Computed values

pristine Ru(0001), (1-ethyl-1,4-cyclohexadiene)(ethylbenzene)ruthenium adsorbed on a full inhibitor layer of acetylacetone (enol) (bound by Hacac → C5H7O2* + ½ H2; 2.5 per nm²), less one molecule per cell,, 1.57 nm² surface unit cell / r²SCAN+rVV10 / shortest distance from the molecule's H to the surface's Ru 2.56 Å / height of the precursor's Ru above the undisturbed layer's top heavy atom 2.4 Å / net Bader charge of the adsorbed molecule 0.02 e